Crystal, Symmetry, Theory, Result
HfZrTiNiPd3As4, Pm, DFT (r2SCAN), field gradient Vzz (Ni) 1.13 ×10²¹ V/m²; field gradient's asymmetry (Ni) 0.19; quadrupole coupling size (Ni) 4.44 MHz; highest NQR line (Ni) 2.23 MHz
IrPtAgO6, P-31c, hybrid DFT (HSE06), calculated band gap 0.00 eV
Cu2Zr3Si4, C2/m, DFT (r2SCAN), elastic constant (C46) 8.8 GPa
ZnIrBa3, P2_1/m, r²SCAN+rVV10, states at the Fermi level per eV per atom of its element (Ba 5d) 0.78; states at the Fermi level per eV per atom of its element (Ir 5d) 0.24; states at the Fermi level per eV per atom of its element (Zn 3d) 0.006